DFT results

compound & space group & system & functional & remark & result & measured \\
\hline
Pd2Sn3 & P63/mmc & In replacing Pd, 1/12 substitution & r2SCAN & - & density of states within about 0.4 eV of the Fermi level 0.365 states/eV per atom & - \\
L12 MnPt3 & - & - & HSE06 & - & density of states within about 0.4 eV of the Fermi level 0.507 states/eV per atom; largest spin moment on one atom 4.338 μB & ordered moment = 3.64 μB (Cu3Au type, for Mn) \\
CuHfInNi & F-43m & - & HSE12 & - & density of states within about 0.4 eV of the Fermi level 0.234 states/eV per atom & - \\
Al8Cr4La & C2/m & Si replacing Al (14-fold site), 1/16 substitution & LDA & - & density of states within about 0.4 eV of the Fermi level 0.827 states/eV per atom; spin polarisation near the Fermi level -2.76 %; net spin moment of the cell 2.213 μB; largest spin moment on one atom 0.484 μB & - \\
C2Fe7In & Fm-3m & - & r2SCAN & - & density of states within about 0.4 eV of the Fermi level 0.666 states/eV per atom; spin polarisation near the Fermi level -55.73 %; shear modulus (Hill average) 73.76 GPa; Young's modulus (Hill average) 193.1 GPa; elastic constant C11 301.3 GPa; elastic constant C12 101.8 GPa & - \\
SnTi6Zn & P4/mmm & - & SG4 & - & density of states within about 0.4 eV of the Fermi level 1.210 states/eV per atom; energy of mixing from Ti3Sn and Ti3Zn in the Pm-3m structure -5.868 meV/atom & - \\
Ti2FeAl3 & P63/mmc & - & rMS-RPBEl & - & density of states within about 0.4 eV of the Fermi level 0.827 states/eV per atom; spin polarisation near the Fermi level 6.93 %; largest spin moment on one atom 1.192 μB & - \\
MnCoPd2Ni8 & I4mm & - & r2SCAN & - & density of states within about 0.4 eV of the Fermi level 0.948 states/eV per atom; spin polarisation near the Fermi level -66.19 %; shear modulus (Hill average) 87.44 GPa; Young's modulus (Hill average) 228.4 GPa; largest spin moment on one atom 3.739 μB; energy of mixing from CoPdNi4 and MnPdNi4 in the P4mm structure -16.70 meV/atom & - \\
δ-Al3Ni2 & P-3m1 & Mn substituting for Al (6-fold site), 1 in 18 & r2SCAN+rVV10 & - & density of states within about 0.4 eV of the Fermi level 0.301 states/eV per atom; spin polarisation near the Fermi level 2.40 %; net spin moment of the cell 4.48 μB; largest spin moment on one atom 3.838 μB & - \\
PbTe2 & I4/mcm & P replacing Te, 1/16 substitution & PBEsol & - & density of states within about 0.4 eV of the Fermi level 0.242 states/eV per atom & - \\
As6Mn4S3 & R3m & P replacing As (site 2 of 4), 1/12 substitution & LDA & doubtful: the average over energy may be far from the value at the Fermi level itself, and can even change the other way & density of states within about 0.4 eV of the Fermi level 0.299 states/eV per atom & - \\
UWB4 & Cmmm & neutral W vacancy, 24-atom cell & HISS & - & density of states within about 0.4 eV of the Fermi level 0.159 states/eV per atom; spin polarisation near the Fermi level 9.50 %; largest spin moment on one atom 1.729 μB & - \\
C6Nb2Ta3Ti & P1 & neutral C vacancy defect (site 3 of 6), simulation box of 24 atoms & r2SCAN & doubtful: the average over energy may be far from the value at the Fermi level itself, and can even change the other way & density of states within about 0.4 eV of the Fermi level 0.315 states/eV per atom & - \\
ordered Zr0.4Ti0.6C & Immm & Sc replacing Ti (site 2 of 2), 1/15 substitution & BEEF-vdW & - & density of states within about 0.4 eV of the Fermi level 0.172 states/eV per atom & - \\
cubic rhenium trioxide & - & Br replacing O, 1/24 substitution & SCAN+rVV10 & - & density of states within about 0.4 eV of the Fermi level 0.249 states/eV per atom & - \\
TiZrCN & P4mm & B substituting for C (next to 5 Ti and 1 Zr), 1 in 8 & WC & - & density of states within about 0.4 eV of the Fermi level 0.259 states/eV per atom & - \\
ZrAg2 & I4/mmm & - & BEEF-vdW & - & density of states within about 0.4 eV of the Fermi level 0.568 states/eV per atom & - \\
B2CNiRhY & I-4m2 & - & r2SCAN & - & density of states within about 0.4 eV of the Fermi level 0.195 states/eV per atom & - \\
CoNi3Al4 & P4/mmm & Fe substituting for Co, 1 in 8 & r2SCAN & - & density of states within about 0.4 eV of the Fermi level 0.387 states/eV per atom; spin polarisation near the Fermi level 0.01 %; net spin moment of the cell 9.637 μB; largest spin moment on one atom 1.211 μB & - \\
N3Ti4Zn & P63/mmc & - & PBEsol & - & density of states within about 0.4 eV of the Fermi level 0.468 states/eV per atom & - \\
GeZr2 & P31m & - & HISS & - & density of states within about 0.4 eV of the Fermi level 0.434 states/eV per atom & - \\
AsPdRu & F-43m & Ge replacing As, 1/16 substitution & LDA & - & density of states within about 0.4 eV of the Fermi level 0.533 states/eV per atom & - \\
Cr15Sb & I41/amd & distant dopant pair & r2SCAN & - & density of states within about 0.4 eV of the Fermi level 0.833 states/eV per atom & - \\
MoNTa & P4/nmm & As replacing N, doped with 25% arsenic & r2SCAN+SOC & - & density of states within about 0.4 eV of the Fermi level 0.390 states/eV per atom & - \\